First-principles data

InZr8 (I4/mmm), fixed Ti8In cell by DFT-r2SCAN (remark: without LO-TO splitting) → top optical phonon 253 cm⁻¹
Al3Cu2Mn (Cmmm) by HISS (remark: doubtful: it relaxed to a cell whose proportions differ from the given one's by over 8%) → theoretical band gap 0.00 eV